alpha-quartz silica [P3_221], vanadium-for-Si substitution, charge 0, spin 1/2, about C2 symmetry, nucleus: O with 2 Si at 1.61 Å, 3.99 Å from the atom with the most spin, mean of 2 alike by HSE06 => ¹⁷O principal hyperfine coupling constant (smallest in magnitude) -0.07 MHz, principal component of A(¹⁷O) with the second-largest magnitude -0.21 MHz, principal component of A(¹⁷O) with the largest absolute value -0.66 MHz, core-polarization contribution to the ¹⁷O isotropic hyperfine coupling constant -0.07 MHz
interstitial Mo atom in Si-rich hydrogenated amorphous silicon nitride (a-SiN:H) containing 13 at.% H, charge q = +4, E_F − E_VBM = E_g/2, mean of the per-cell minimum-energy sites by PBEsol on r2SCAN geometries (remark: not checked against measurements; the glass is a bond-switching model; charge or spin leaves the guest in some cells; this method may prefer other sites) => insertion energy relative to bulk Mo 7.83 eV, incorporation energy relative to an isolated Mo atom 0.72 eV
N dopant at the O site of amorphous In-Ga-O with cation ratio In:Ga = 2:1, averaged over 5 sites where the replaced O was coordinated by 2 In and 1 Ga by HSE06 (remark: a learned potential made the glass; not checked against measurements, and a related check on crystals missed; the RPA puts such levels lower in energy) => transition level (+/-) below E_c 0.54 eV
phosphosilicate glass with one P to eight Si (modelled as Si32P4O74), reaction Si-O + HCl → Si-Cl + H-O of one molecule with one Si-O bond, mean over 3 typical bonds by r2SCAN+rVV10 (remark: this method missed its lab check on reaction energies; the glass is a bond-switching model) => net reaction energy E_rxn (reference: molecule in vacuum and empty glass matrix, negative values favorable) 0.70 eV
a 3-atom Sn cluster on bare Si(100), with buckled dimers (p(2×2)), lowest form found, unreacted with the surface by r2SCAN+rVV10 (remark: this method missed its lab check) => E_b = (E_slab + n E_atom − E_cluster/slab)/n 3.84 eV
the aqueous equilibrium [InCl(H2O)5]²⁺ ⇌ [InCl(OH)(H2O)4]⁺ + H⁺ by ωB97M-V/SMD//B3LYP-D4 with 12 explicit outer waters plus a DLPNO-CCSD(T) correction found without them (remark: the same calculation in ωB97M-V/SMD missed its lab check; the method's mean absolute error on like measurements is 1.9 log units) => negative base-10 logarithm of the acid dissociation constant at 25 °C 3.7
2H-WS2 (P63/mmc) with Br on 2.08% of the S sites (7.7×10²⁰ cm⁻³), bulk layered crystal, periodic array of neutral dopants, at the undoped r2SCAN+rVV10 lattice, no spin-orbit coupling by LAK on r2SCAN+rVV10 geometries (remark: not checked against measurements; its carriers are neither clearly free nor bound) => M_rms·V_cell for dopant scattering of electrons (q = 0.66 Å⁻¹, states 0.00 eV from E_c) 54 eV Å³
α-MoSi2 [I4/mmm], Hf on Mo's site by RPBE (remark: not checked against measurements) => trace of the relaxation volume tensor 7.5 Å^3, strain derivative of the formation energy under tensile biaxial strain in the (001) plane -94 meV/%, ∂E_form/∂ε for [100] uniaxial loading with free lateral relaxation, tensile strain positive -36 meV/%
gaseous NiCl2(NCMe), name: (acetonitrile)dichloronickel by binary-encounter-Bethe (BEB) theory on Hartree-Fock orbitals with an ωB97M-V threshold (remark: not checked against measurements; Hartree-Fock's electronic state may differ from DFT's) => electron-impact ionization rate constant (Maxwellian EEDF, T_e = 2 eV) 3.1e-16 m³/s, electron-impact ionization rate constant (Maxwellian EEDF, T_e = 3 eV) 2.8e-15 m³/s, electron-impact ionization rate constant (Maxwellian EEDF, T_e = 5 eV) 1.9e-14 m³/s, electron-impact ionization rate constant (Maxwellian EEDF, T_e = 10 eV) 9.9e-14 m³/s
amorphous phase of Si2N2O, reaction Si-O + NH3 → Si-NH2 + H-O of one molecule with one Si-O bond, lowest located in a site search for this bond type by PBE0-D3(BJ) on r2SCAN+rVV10 geometries (remark: barely checked against measurements; a learned potential made the glass; probably about 0.2 eV too low, to judge by coupled cluster on molecules; the attacked bond doesn't fully break) => ΔE‡ (relative to the separated gas molecule and glass) 0.24 eV
the reaction Ru(cod)(CO)3(g) + 2 HCHO(g) → Ru(s) + 4 C2H2(g) + 5 CO(g) + 4 H2(g), cod: 1,5-cyclooctadiene by RPBE//rev-vdW-DF2 (remark: this method missed its lab check, putting depositions too far uphill) => ΔE_el for the reaction 11.55 eV, ΔG at 200 °C with each gas at 1 bar 3.09 eV, ΔG at 300 °C with each gas at 1 bar 1.60 eV, ΔG at 400 °C with each gas at 1 bar 0.11 eV
α-aluminum oxide, Na interstitial defect (Na_{i}) by r2SCAN => sodium Bader net charge at a total defect charge of +1 0.80 e
gas-phase reaction ZnMe(NHiPr) → ZnHMe + HN=CMe2 by transition-state theory on r2SCAN-D4//PBE0-D3(BJ) (remark: not checked against measurements) => log10 of the high-pressure-limit rate constant in s⁻¹ at 200 °C -3.5, log10 of the high-pressure-limit rate constant in s⁻¹ at 300 °C -0.7, log10 of the high-pressure-limit rate constant in s⁻¹ at 400 °C 1.3
the gas-phase dissociative electron attachment e⁻ + Mo(tBu)F5 → Mo(tBu)F4 + F⁻ by ωB97M-V//ωB97X-D3(BJ) (remark: not checked against measurements) => E_th (thermochemical, 0 K) -0.12 eV
amorphous In-Zn oxide (In:Zn = 1:5), hydroxyl's H at interstitial H (charge +1) by HSE06 on r2SCAN geometries (remark: such values missed their lab check, which had only other elements; a learned potential made the glass; most sites include a lasting rearrangement of the glass) => magnitude of the ²H NQCC C_Q, 8-site average 0.260 MHz, lowest absolute value of C_Q(²H) across 8 sites 0.142 MHz, maximum magnitude of the ²H quadrupolar coupling constant C_Q over 8 sites 0.304 MHz, standard deviation (1σ) of the magnitude of the ²H quadrupolar coupling constant C_Q over 8 sites 0.055 MHz
polar Pca2₁ Hf0.5Zr0.5O2 with cation-site fractions of 12.5% Sc and 12.5% Ta, no applied stress, one quasirandom Hf12Zr12Sc4Ta4O64 supercell, single-domain homogeneous reversal by way of the T phase (P4_2/nmc) by r2SCAN+rVV10 (remark: not checked against measurements) => ferroelectric switching barrier 69.0 meV per formula unit, end-point energy difference of the switching path (final minus initial) at fixed dopant arrangement -1.3 meV per formula unit, ½ΔP on switching, c-axis component 54.3 μC/cm²